formula	space group	system	functional	remark	result	lab value
GaAl5As6	C222	-	PBEsol	-	volume 22.8 Å³ per atom	-
PtPd$_5$	Cmmm	-	HSE06	-	computed band gap 0.00 eV	-
RhLiCs$_2$Cl$_6$	P$\bar{3}$m1	-	r2SCAN	doubtful	CBM effective mass 2.07 m₀	-
scheelite-type HfSiO$_4$	-	-	HSE06	-	computed band gap 6.73 eV	HfSiO4 (amorphous): band gap = 6.0 eV
CaC2-type YC$_2$	-	+2% [110] uniaxial strain	N12	without LO-TO splitting	top zone-centre optical mode 1716 cm^-1	-
Pd$_2$LaBaP$_2$	P$\bar{3}$m1	1.5 GPa	MS0	-	volume 22.3 Å³ per atom	-
ZrCu$_2$P$_2$	P$\bar{3}$m1	at the lattice parameters of Cu$_2$ZrAs$_2$	LDA	without LO-TO splitting	top zone-centre optical mode 301 cm^-1	-
Y$_4$AsP$_2$Te	Cmmm	-	HSE06	-	average DOS within approximately ±0.2 eV of the Fermi level 0.209 states/eV per atom; G$_{VRH}$ 56.77 GPa; E$_{Hill}$ 138.6 GPa; ν$_H$ 0.221; polycrystalline longitudinal elastic wave velocity v$_l$ 5.507 km/s; transverse sound velocity v$_t$ of the polycrystalline aggregate 3.297 km/s	-